compound, space group, system, method, remark, substitution energy [eV]
RuRhCoAl3, P3m1, "Cd substituting for Al (next to 6 Al, 3 Co, 2 Rh and 3 Ru), 1 in 18", PBEsol, -, 2.7
Zr3TiN, R-3m, "O on the N site, sublattice concentration 1/7", GAM, -, -2.3
Sr2AgCu3P4, C222, "Au on the Cu site (5-fold site), sublattice concentration 1/9", HSE06, -, 0.3
Fe2Zr3Si4, C2/m, "Ti substituting for Zr (13-fold site), 1 in 9", HSE06, doubtful: it includes the strain energy of another functional's geometry, 0.4
hexagonal Ti5Si3, -, "Y on the Ti site (8-fold site), sublattice concentration 1/20", r2SCAN+SOC, -, 2.5
Ta2WMoS8, P3m1, "Y substituting for Ta (site 1 of 2), 1 in 6", r2SCAN, doubtful: it includes the strain energy of another functional's geometry, 0.4
shandite-type Ni3In2Se2, -, "N on the Se site, sublattice concentration 1/8", r2SCAN+SOC, -, 1.5
ZrTiPd, P4/nmm, "Sc on the Zr site, sublattice concentration 1/8", r2SCAN, -, -0.1